Computed values

## L1₀-ordered AgAu, +1% biaxial strain in the (100) plane
EAM (force field) results
E(ε) − E(0): 1.929 meV atom⁻¹
half-trace of the in-plane stress tensor (compression negative): 1.820 GPa

## AlH$_3$ [R$\bar{3}$c], -2% uniaxial strain along [0001]
GGA-PBE results
E(ε) − E(0): 1.174 meV atom⁻¹
applied uniaxial stress (σ > 0 for tension): -2.043 GPa

## ZnTe, +1% biaxial strain in the (001) plane
GGA-PBEsol results
E(ε) − E(0): 0.933 meV atom⁻¹
half-trace of the in-plane stress tensor (compression negative): 0.652 GPa

## MgCd2SeTe2 [P3m1], -2.4% uniaxial strain along [1-100]
BLYP results
E(ε) − E(0): 2.581 meV atom⁻¹
applied uniaxial stress (σ > 0 for tension): -0.943 GPa

## TiZrO$_4$ [I$\bar{4}$m2], +1% biaxial strain in the (001) plane
PET-MAD-S 1.6 (machine-learned potential) results
E(ε) − E(0): 2.107 meV atom⁻¹
half-trace of the in-plane stress tensor (compression negative): 2.627 GPa

## C, 2D slab, -2% uniaxial strain in its plane, at right angles to a shortest lattice vector
AIREBO (force field) results
E(ε) − E(0): 9.358 meV atom⁻¹
in-plane uniaxial stress (+ tensile, − compressive): -6.065 N/m

## Rb2GeSe3 [C2/m], +3% biaxial strain in the (001) plane
GGA-PBEsol results
E(ε) − E(0): 4.508 meV atom⁻¹
half-trace of the in-plane stress tensor (compression negative): 0.688 GPa

## AlYO$_3$ [R$\bar{3}$c], +2.25% biaxial strain in the (0001) plane
SevenNet-0+D3(BJ) (machine-learned potential) results
E(ε) − E(0): 14.14 meV atom⁻¹
half-trace of the in-plane stress tensor (compression negative): 9.714 GPa

## ZrHf$_3$S$_5$Se$_3$ [Pm], +4.5% uniaxial strain along [100], other dimensions held
PET-OMAD-S+D3(BJ) (machine-learned potential) results
E(ε) − E(0): 16.42 meV atom⁻¹
applied uniaxial stress (σ > 0 for tension): 5.401 GPa

## Ag4ClI3 [P3m1], -1% uniaxial strain along [11-20]
PET-MAD-S 1.6+D3(BJ) (machine-learned potential) results
E(ε) − E(0): 0.172 meV atom⁻¹
applied uniaxial stress (σ > 0 for tension): -0.181 GPa

## HfZrCu2Si4 [P4mm], -1% biaxial strain in the (001) plane
PET-OMat-S (machine-learned potential) results
E(ε) − E(0): 2.634 meV atom⁻¹
half-trace of the in-plane stress tensor (compression negative): -2.618 GPa

## cinnabar-type CdTe, +0.75% biaxial strain in the (0001) plane
Stillinger-Weber (force field) results
E(ε) − E(0): 0.427 meV atom⁻¹
half-trace of the in-plane stress tensor (compression negative): 0.278 GPa